Calculated properties

| Crystal | System | Theory | Remark | Result |
|---|---|---|---|---|
| unsupported (100) nanosheet comprising 8 cationic layers of t-HfO2 (P42/nmc) | indexed with a = 3.6 Å, b = 3.6 Å, c = 5.2 Å, clean slab biaxially strained by -3% | LDA on r2SCAN+rVV10 geometries | not checked against measurements; the film left that phase as it relaxed, and what it became depends on the search | surface excess energy per unit area, averaged over both sides and referenced to the equally strained crystal 1.648 J m⁻²; energy relative to the unstrained bulk monoclinic (P21/c) phase 581.4 meV per cation; vacuum-level difference ΔE_vac between the two sides (absolute value) 0.00 eV |
| freestanding (110)-oriented nonpolar Pbcn Hf0.5Zr0.5O2 thin film with a thickness of 2 cation layers | indexed with a = 5.0 Å, b = 5.7 Å, c = 5.2 Å, alternating Hf/Zr layers, no adsorbates | HSE06 on r2SCAN+rVV10 geometries | not checked against measurements; the film left that phase as it relaxed, and what it became depends on the search | slab energy in excess of the bulk crystal divided by the total area of both surfaces 1.320 J m⁻²; ΔE vs. bulk monoclinic (P21/c) 893.6 meV per cation; vacuum-level difference ΔE_vac between the two sides (absolute value) 0.00 eV |
| cubic ZrO2 (111) slab model (space group P-43m, 5 cation layers, no substrate) | 2 O replaced by NH on each surface per 45 Å² cell | one-shot HSE06 on r2SCAN+rVV10 orbitals and geometries | not checked against measurements; the film left that phase as it relaxed, and what it became depends on the search | slab excess energy over the bulk crystal and isolated NH3 and H2O at 0 K, divided by the combined area of both faces 1.728 J m⁻²; total energy referenced to the monoclinic (P21/c) bulk crystal and isolated NH3 and H2O at T = 0 K 613.2 meV per cation |